Calculated properties

Ba2ZnSeO6 [No. 225]
functional: HSE06
density ρ: 6.786 g/cm³
mean NN distance: 2.051 angstrom
lattice constant a: 7.959 angstrom
mean bond length between the Zn site and its 6 nearest neighbours: 2.163 angstrom

CdI2-type SiS2 [P-3m1], +2.25% uniaxial strain along [11-20]
functional: rev-vdW-DF2
energy relative to the unstrained structure: 5.034 meV per atom
uniaxial stress (tension positive): 3.812 GPa

Fr4K2IBr5 [No. 8]
functional: r2SCAN+D3(BJ)
mixing energy relative to Fr2KI3 and Fr2KBr3 in the P-3m1 structure: 2.762 meV per atom

ZrNbTiN3 [No. 164]
functional: PBEsol
remark: doubtful
phonon-limited basal-plane resistivity at 300 K: 70.07 micro-ohm cm
ρ_ph(300 K) along c: 93.50 micro-ohm cm
electron-phonon coupling constant λ: 0.326
electron mean free path λ (300 K): 6.026 nm

NbRu3Si4 [R3], on the lattice of NbCo3Si4
functional: PBEsol+DMFT
largest local d moment surviving at long times in the paramagnet: 0.089 μ_B
max. instantaneous d moment: 1.715 μ_B
effective mass enhancement: 1.095

Ca4MgZnO6 [No. 12]
functional: PBEsol+D3
cell volume per atom: 12 Å3/atom

Ti2Rh2Co3Ni [No. 69], uniaxial strain ε = +2.4% along [001]
functional: r2SCAN+SOC
DOS near E_F (about ±0.2 eV): 0.923 states/eV per atom

SnPb3F4Br4 [No. 8], uniaxial strain ε = -0.8% along [010]
functional: DD-RSH-CAM+SOC
calculated energy gap: 3.5 eV